DFT results

[r2SCAN+rVV10] K2Sr8O9 (#166): ΔH_f = -2.7 eV atom⁻¹